{"formula": "Y3Ru2Ga4", "sg": "C2/m", "case": "99Ru Mössbauer spectrum", "xc": "r2SCAN meta-GGA", "Ru isomer shift δ (vs. Ru metal) [mm/s]": -0.34, "quadrupolar coupling constant at the Ru nucleus [mm/s]": 0.31, "electric field gradient V_zz at Ru [×10²¹ V/m²]": 4.03, "EFG asymmetry parameter η at the Ru site": 0.93}
{"formula": "La5RuAg", "sg": "C2/c, #15", "case": "Mössbauer hyperfine parameters of 99Ru", "xc": "r2SCAN meta-GGA", "Ru isomer shift δ (vs. Ru metal) [mm/s]": 0.19, "quadrupolar coupling constant at the Ru nucleus [mm/s]": -1.10, "electric field gradient V_zz at Ru [×10²¹ V/m²]": -14.2, "EFG asymmetry parameter η at the Ru site": 0.79}
{"formula": "SrCoRuSi2", "sg": "I-4m2, #119", "case": "Mössbauer hyperfine parameters of 99Ru", "xc": "r2SCAN meta-GGA", "Ru isomer shift δ (vs. Ru metal) [mm/s]": -0.22, "quadrupolar coupling constant at the Ru nucleus [mm/s]": 0.30, "electric field gradient V_zz at Ru [×10²¹ V/m²]": 3.92, "EFG asymmetry parameter η at the Ru site": 0.00}
{"formula": "Sr3Ru4Ge4", "sg": "I-43m", "case": "99Ru Mössbauer spectrum", "xc": "r2SCAN meta-GGA", "Ru isomer shift δ (vs. Ru metal) [mm/s]": -0.41, "quadrupolar coupling constant at the Ru nucleus [mm/s]": -0.28, "electric field gradient V_zz at Ru [×10²¹ V/m²]": -3.67, "EFG asymmetry parameter η at the Ru site": 0.00}